Calculated properties

[HSE06 on r²SCAN geometries] amorphous In-Ga-Zn oxide (In:Ga:Zn = 2:1:2), In atom (neighbours O at 2.05, 2.08, 2.09 and 2.09 Å; nearest metal Zn at 3.15 Å; 4.49 Å from the defect) at an O vacancy with one H 3.6 Å away (charge 0; as H on metal; the missing O was bonded to 1 In, 1 Ga and 1 Zn; the metals nearest to the vacant site are In at 1.9 Å, In at 2.0 Å, In at 2.1 Å, In at 3.3 Å and In at 3.8 Å) (remark: a learned potential made the glass; this form is never the stable one in HSE06): integrated s spin density within the atom's PAW sphere = 0.004 electrons, p-orbital spin population in the atom's PAW sphere = 0.002 electrons, d component of the site-projected spin magnetisation (PAW sphere) = 0.001 electrons
[r²SCAN] amorphous oxide of In and Zn in the atomic ratio 2:1, O atom (bonded to 3 In and 1 Zn; 3.04 Å from the defect) at interstitial H (charge -1; as a hydroxyl; nearest metals In at 2.5 Å, Zn at 2.5 Å, In at 2.6 Å, In at 2.7 Å and In at 3.0 Å) (remark: such values missed their lab check; a learned potential made the glass; it may ionize in a larger cell; metals trap two of the electrons, and in HSE06 such forms are almost never as stable as charge +1): oxygen-17 quadrupolar coupling C_Q = 3.44 MHz, quadrupolar asymmetry = 0.63
[r²SCAN+rVV10] hydrogen-terminated 4H-SiC(112̄0) surface, reaction Al(CH3)3(g) + H* → Al(CH3)2* + CH4(g) (exchange with a surface group; the two bonds swap partners) at a surface Si atom, 1.07 nm² supercell: TS bond length of the new Al-Si bond = 2.77 Å, TS bond length of the new C-H bond = 1.55 Å, TS bond length of the scissile Al-C bond = 2.13 Å, TS bond length of the scissile Si-H bond = 1.95 Å, lower limit for the imaginary reaction-coordinate frequency of the activated complex = 1226 cm⁻¹
[r²SCAN+rVV10] single Ta atom adsorbed at a close-packed step of Pt(100) (remark: this method missed its lab check on metal adatoms; the program warned about an electronic state; one such structure, met by chance): atomic adsorption energy with respect to the isolated atom, once incorporated into or reconstructing the surface = -10.990 eV
[r²SCAN+rVV10//rev-vdW-DF2] overall deposition reaction WCl₆(g) + 3/2 Si₂H₆(g) → W(s) + 3 SiCl₂(g) + 9/2 H₂(g) (remark: this method missed its lab check, putting depositions too far uphill): electronic contribution to the reaction energy = 1.22 eV, free energy of reaction, ΔGr, at 200 °C and a partial pressure of 1 bar for each gas = -2.33 eV, free energy of reaction, ΔGr, at 300 °C and a partial pressure of 1 bar for each gas = -2.99 eV, free energy of reaction, ΔGr, at 400 °C and a partial pressure of 1 bar for each gas = -3.66 eV
[ωB97M-V/SMD//B3LYP-D4 with no outer waters] [InI₂(H₂O)₄]⁺ in aqueous solution, distorted octahedral coordination, spin singlet: q_IAO(In) = 1.12 e, mean IAO charge of the coordinated iodine atoms = -0.39 e, IAO charge per coordinated H2O (avg.) = 0.16 e, charge of the most positive hydrogen atom in the intrinsic atomic orbital basis = 0.440 e
[PW6B95-D3(BJ)//ωB97X-D3(BJ)] the gas-phase protolysis RhCl3 + CH3C(O)OH → Rh(CH3C(O)O)Cl2 + HCl (remark: the same calculation in ωB97M-V missed its lab check on activation energies; a ground state's spin is unsure): activation enthalpy ΔH‡ at 298 K for the singlet pathway from isolated reactants = -29.1 kJ/mol
[HSE] monoclinic HfO₂, F–In defect pair (F_O–In_Hf), oxygen site having 3 hafnium neighbours, mean distance 2.08 Å, excess of spin-up over spin-down worth 1 μB at charge -1 and 0 μB at charge -2 (remark: one charge is never the lowest (negative U); it has rearranged away from the named sites; one vibration describes it poorly; from an extrapolated curve; such values missed their lab check): S (q = -2, from the q = -1 geometry) = 62
[PBEsol on HSE06 geometries] cubic Y2O3 in Ia-3, N on O's site next to N on O's site, charge +3, spin 1/2, about C1 symmetry, nucleus: Y with 4 O at 2.15 to 2.19 Å and 2 N at 2.42 Å, 2.42 Å from the atom with the most spin (remark: the isotropic part lacks core polarization): A_iso(⁸⁹Y) = 6.01 MHz, anisotropic ⁸⁹Y hyperfine parameter b (A∥ = a + 2b) = -5.04 MHz
[GGA-PBEsol] Si diffusion along the Σ5 (210)[001] symmetric tilt grain boundary in fcc Al (remark: the same calculation in r2SCAN missed its lab check): Q along [001] (formation + migration) = 0.50 eV, Q along [12̄0] (formation + migration) = 0.90 eV, minimum activation energy over directions, referenced to bulk diffusion = -0.78 eV, minimum Qgb plus segregation energy, relative to lattice diffusion = -1.08 eV
[RPBE] Re monomer on Ag(111) (remark: the same calculation in r2SCAN+rVV10 missed its lab check on metal adatoms): adsorption energy relative to the free atom (negative = bound) = -1.442 eV
[ωB97M-V/C-PCM//B3LYP-D4] H₃PO₄-induced splitting of MoO₂(OH)-OMoO₂OH (MoO₃ model cluster) at its Mo–O bond under aqueous conditions, no extra explicit H2O, [etchant] = 1 M, pathway where the new group coordinates to the metal first (remark: this method missed its lab check; the metal has fewer neighbors than in many solids, so may react far more easily than its film; the metal may hold too few waters; ωB97M-V's barriers on metals are below measured ones; forms with a further bridge, which can be much lower, were left out): maximum Gibbs energy rise from the reactants or any minimum to a later transition state at 25 °C = 44.2 kJ/mol, log10 of the Eyring rate constant per bond (s⁻¹) at 25 °C and 1 M etchant = 5.1
[r²SCAN on HSE06 geometries] ZnO, Ag–Mg defect pair (Ag_Zn–Mg_Zn), charge +1, spin 1, about C1 symmetry, nucleus: Mg with 4 O at 1.93 to 1.96 Å, part of the defect, 3.35 Å from the atom with the most spin (remark: the isotropic part lacks core polarization): ²⁵Mg isotropic hyperfine coupling constant = 0.41 MHz, b(²⁵Mg) = (A∥ − a)/2 = -0.08 MHz
[r²SCAN on HSE06 geometries] beta-Ga₂O₃, Mo substituting for Ga (Mo_Ga), charge +2, spin 1/2, on the Ga site with 6 O at a mean 2.00 Å, about Cs symmetry, nucleus: O with 1 Mo at 1.91 Å and 2 Ga at 1.93 Å, 1.91 Å from the atom with the most spin (remark: in a test radical the isotropic part was over 25% off the all-electron value): isotropic ¹⁷O HFCC = 3.48 MHz, electron–nuclear dipolar coupling constant T for ¹⁷O (A∥ = A_iso + 2T) = 2.04 MHz
[DFT-LDA] cell of 16 MgO formula units in the NaCl structure with 8 Cd substituting for Mg, one SQS supercell relaxed to zero stress, P1 symmetry, apc ≤ bpc ≤ cpc, monodomain, fixed-strain response at T = 0 K (remark: the same calculation in r2SCAN+rVV10 missed its lab check; the gap is narrow, which makes responses unsure; r2SCAN+rVV10 misses the rise in permittivity seen in real (Be,Mg)O films): mean static relative permittivity = 22.0, εa(0) = 20.8, static relative permittivity along the b axis = 21.3, c-axis static dielectric constant = 23.9
[binary-encounter-Bethe (BEB) theory on G0W0 levels//ωB97X-D3(BJ)] gaseous IrCp(py), name: (cyclopentadienyl)(pyridine)iridium (remark: not checked against measurements): total electron-impact ionization cross section Q_ion(50 eV) = 32.5 Å², total electron-impact ionization cross section Q_ion(70 eV) = 34.0 Å², total electron-impact ionization cross section Q_ion(100 eV) = 32.8 Å², total electron-impact ionization cross section Q_ion(200 eV) = 25.9 Å², total electron-impact ionization cross section Q_ion(500 eV) = 15.2 Å², total electron-impact ionization cross section Q_ion(1000 eV) = 9.17 Å²